Al3 Co1 Lu2 (10-12) (P63/mmc); r²SCAN; surface energy: 1.65 J/m2
O2 Sc2 Sr1 (1 0 5) (I4/mmm); r2SCAN+rVV10 (remark: perhaps lowered by a distortion); surface energy: 0.80 J/m2
In2 Ir2 Mg3 (0001) (R-3m); r²SCAN; surface energy: 1.11 J/m2
Cr1 F6 Mo1 (11-20) (R-3); r2SCAN+U; surface energy: 1.20 J/m2
Sn2Te3 (P4/nmm), (001) surface; r2SCAN+rVV10; surface energy: 0.32 J/m2
Ba1 Pt1 Si1 (1 0 0) (P213); r²SCAN; surface energy: 1.05 J/m2
Hg2 In2 Na1 (1 0 3) (I4/mmm); r²SCAN; surface energy: 0.30 J/m2
Ag3 Sb1 Te3 (01-12) (R3c); r2SCAN+rVV10; surface energy: 0.26 J/m2